* CSi (P3m1, no. 156), B-on-C substitution (site 5 of 5), 1 in every 20 substituted: r²SCAN calculated widest band gap in the vicinity of the Fermi level 1.377 eV, calculated energy separation between the highest filled and lowest empty states 0.000 eV [experimental value: undoped CSi (6H, P63mc): band gap 3.0 eV (298 K)]
* F₂MnSr₂Te₂ (P4̄m2, no. 115), neutral vacancy on the Sr sublattice, 28 atoms per supercell: HSE06 calculated widest band gap in the vicinity of the Fermi level 2.172 eV, calculated energy separation between the highest filled and lowest empty states 0.000 eV, total spin moment per cell 0.000 μ_B, maximum spin magnetic moment on a single atom 4.418 μ_B
* BaI₂ (P31m, no. 157), Se-on-I substitution (4-fold site), 1 in every 18 substituted: HSE06@PBE calculated widest band gap in the vicinity of the Fermi level 2.087 eV, calculated energy separation between the highest filled and lowest empty states 1.607 eV, total spin moment per cell 1 μ_B, maximum spin magnetic moment on a single atom 0.276 μ_B
* ordered CdSe₀.₈₇₅Te₀.₁₂₅ (Pm, no. 6), neutral Se antisite on the Cd site (site 5 of 6), 32 atoms per supercell: PBEsol calculated widest band gap in the vicinity of the Fermi level 0.525 eV, calculated energy separation between the highest filled and lowest empty states 0.525 eV
* Ge₂S₂Te (Cc, no. 9): vdW-DF-C09 calculated widest band gap in the vicinity of the Fermi level 1.415 eV, calculated energy separation between the highest filled and lowest empty states 1.415 eV
* Ag₃NaSe₄Zr (P4̄3m, no. 215), Sr-on-Na substitution, 1 in every 4 substituted: PBEsol calculated widest band gap in the vicinity of the Fermi level 1.054 eV, calculated energy separation between the highest filled and lowest empty states 0.000 eV
* I₄K₂Te (I4/mmm, no. 139): LDA calculated widest band gap in the vicinity of the Fermi level 1.346 eV, calculated energy separation between the highest filled and lowest empty states 1.346 eV
* HgI2Cl (P1), Te substituting for I (site 3 of 4), 1 in 16: HISS calculated widest band gap in the vicinity of the Fermi level 1.857 eV, calculated energy separation between the highest filled and lowest empty states 1.857 eV, total spin moment per cell 1 μ_B, maximum spin magnetic moment on a single atom 0.447 μ_B